Computed values

DFT (r2SCAN) gives KCuHfSe3 (Cmcm) a bulk modulus of 38 GPa.

DFT (r2SCAN) predicts that Hf₂ZrO₆ (P4₂/mnm) has a bulk modulus of 222 GPa.

r²SCAN+U gives Ba₁₈NiHf₈O₃₆ (I4/mmm) a bulk modulus of 117 GPa.

r²SCAN+rVV10 predicts that LiTlBaMg(PO4)2(SO4) (P-3) has a bulk modulus of 73 GPa.

r²SCAN+U predicts that BaLa2MnO5 (I4/mcm) has a bulk modulus of 111 GPa.

DFT (r2SCAN) predicts that Zr₂MoCN (Pmma) has a bulk modulus of 247 GPa.

DFT (r2SCAN) predicts that Ti2SnO6 (C2/c) has a bulk modulus of 204 GPa.

DFT (r2SCAN) gives NiCo4Te4 (P-1) a bulk modulus of 62 GPa.

DFT (r2SCAN) gives Zr₆Ru₆OsAl (R3̄) a bulk modulus of 198 GPa.

DFT (r2SCAN) predicts that Nb₂VN₃ (P6̄2m) has a bulk modulus of 329 GPa.

DFT (r2SCAN) gives Ti₉Si₅Te₂ (P2₁/c) a bulk modulus of 125 GPa.

DFT (r2SCAN) gives Mg₈Zn₈Sn₈Ge₈AsN₃₁ (P1) a bulk modulus of 150 GPa.

DFT (r2SCAN) predicts that Ba₂Sc₈Ir₅Cu₃ (I4/mmm) has a bulk modulus of 31 GPa.

r²SCAN+rVV10 gives Mg₃CdBeTe₅ (P2₁) a bulk modulus of 43 GPa.

r²SCAN+U gives NiHf(BO₃)₂ (Pnn2) a bulk modulus of 136 GPa.

r²SCAN+rVV10 gives Na₄Mg₂Sn₆B₉N₉Se₁₆ (P6̄m2) a bulk modulus of 49 GPa.

r²SCAN+rVV10 predicts that BaLaTe2 (R-3m) has a bulk modulus of 45 GPa.

DFT (r2SCAN) predicts that epsilon-Fe₅Al₈ has a bulk modulus of 133 GPa.

DFT (r2SCAN) gives Mg₅Nb₄O₁₅ (P3̄) a bulk modulus of 182 GPa.

r²SCAN+rVV10 predicts that NaCuCdSiSe₄ (I4̄) has a bulk modulus of 48 GPa.

DFT (r2SCAN) gives GdHO (Pnma) a bulk modulus of 118 GPa.

r²SCAN+rVV10 gives Ba₅Ru₂O₉I₂ (R3̄m) a bulk modulus of 37 GPa.

r²SCAN+rVV10 predicts that K₂TaNiAs₂ (P4̄m2) has a bulk modulus of 18 GPa.

DFT (r2SCAN) predicts that BaSr₂Sc₆Zr₆Sb₆S₃ (Pmmn) has a bulk modulus of 72 GPa.

r²SCAN+rVV10 predicts that MgZn₇Se₈ (F4̄3m) has a bulk modulus of 65 GPa.

DFT (r2SCAN) predicts that Ti₃NbC₄ (Pm3̄m) has a bulk modulus of 278 GPa.

r²SCAN+U predicts that LiNi₁₆IrO₁₈ (P312) has a bulk modulus of 205 GPa.

r²SCAN+rVV10 gives Li₅RhPd₄In₆ (F4̄3m) a bulk modulus of 89 GPa.

DFT (r2SCAN) gives KAlO₂ (R3̄m) a bulk modulus of 138 GPa.

DFT (r2SCAN) gives Pd₂TlP₂ (I4/mmm) a bulk modulus of 43 GPa.

DFT (r2SCAN) predicts that Sr₄SnSe₂S₃ (Imm2) has a bulk modulus of 47 GPa.

DFT (r2SCAN) predicts that K₅NaLiAl₃Ge₂O₁₂ (P1) has a bulk modulus of 62 GPa.